Computed values

orthorhombic CuIrLaCa (#38) by DFT (PBEsol) => lowest optical phonon at the zone centre (negative if imaginary) 87.72 cm⁻¹
HfMoNiSi2 (I-4m2), on the lattice of HfCoNiSi2 by HSE12 (remark: without LO-TO splitting) => highest zone-center phonon frequency 602 cm⁻¹
Cs2SnCl2I2 (I4/mmm), +1.6% biaxial strain in the (100) plane, other dimensions held by DFT (LDA) (remark: without LO-TO splitting) => highest zone-center phonon frequency 116 cm⁻¹
In2TeS4 (C2/m) by r2SCAN+D3(BJ)-ATM+SOC => hole mass (harmonic mean over directions) 0.768 m_e
rhombohedral Cd4RbP2As (#166) by MS-PBEl => volume 26.5 Å³ per atom
monoclinic Al2ZnSe3S (#8) by LDA+U => volume 21.7 Å³ per atom
tetragonal ZnIrCu2 (#123) by DFT (r2SCAN) => formation energy -0.10 eV per atom
orthorhombic RhTi3 (#63) by DFT (r2SCAN) => density of states within about 0.2 eV of the Fermi level 0.841 states/eV per atom
tetragonal PbTe2 (#140) by optB86b-vdW => density of states within about 0.4 eV of the Fermi level 0.180 states/eV per atom
orthorhombic InTlF2 (#74) by hybrid DFT (HSE06) (remark: doubtful: it includes the strain energy of another functional's geometry) => energy of mixing from TlF and InF in the P4/nmm structure -3.854 meV/atom
TaWMo2N4 (P-3m1), at 3 GPa by hybrid DFT (HSE06) => density of states within about 0.2 eV of the Fermi level 0.271 states/eV per atom
K2AuCoO4 (Pm) by r2SCAN+rVV10 => net magnetic moment 0.00 μB per atom
trigonal Al3Ga3P2Sb4 (#156), -0.75% uniaxial strain along [11-20] by DFT (r2SCAN) => lattice constant a 4.180 Å, lattice constant c 20.74 Å, density 4.464 g/cm³, mean distance to the nearest neighbour 2.510 Å, shortest distance from Al to its first shell of neighbours 2.384 Å, longest distance from Al to its first shell of neighbours 2.675 Å
rhombohedral SnPbSc2O6 (#148) by DFT (PBEsol) (remark: doubtful) => hole mass (harmonic mean over directions) 6.885 m_e
rhombohedral GaW2C (#160), on the lattice of V2GaC by DFT (PBEsol) => calculated band gap 0.00 eV
orthorhombic ordered In0.5Al0.5O (#33) by DFT (r2SCAN) => formation energy -2.28 eV per atom
tetragonal Sn8Rh3Co (#89) by BEEF-vdW => volume 20.2 Å³ per atom
tetragonal LiBrF4 (#82) by DFT (PBEsol) (remark: doubtful) => lattice constant c 4.614 Å
Cs2Rb2IBr3 (Cm) by DFT (PBEsol) => formation energy -1.81 eV per atom
monoclinic Cu3LaGe (#8) by PET-OMat-S (machine-learned potential) (remark: without LO-TO splitting) => highest zone-center phonon frequency 218 cm⁻¹
trigonal ordered Zn0.5Hg0.5Te (#156) by hybrid DFT (HSE06) => calculated smallest direct gap 0.818 eV
hexagonal Ni2ZrGe (#194) by MACE-MPA-0 (machine-learned potential) => volume 14.5 Å³ per atom
rhombohedral InCl3 (indium(III) chloride) (#148), at 3 GPa by r2SCAN+D3(BJ) => lattice constant a 6.228 Å, lattice constant c 16.75 Å, density 3.917 g/cm³, mean distance to the nearest neighbour 2.507 Å, mean distance from the In site to its 6 nearest neighbours 2.507 Å [expt.: InCl3 (C2/m) at ambient pressure: density = 3.46 g/cm³ (298 K)]
triclinic NbZnLaSrO6 (#1) by DFT (r2SCAN) (remark: doubtful) => transverse speed of sound in a polycrystal 3.088 km/s, elastic Debye temperature 440.8 K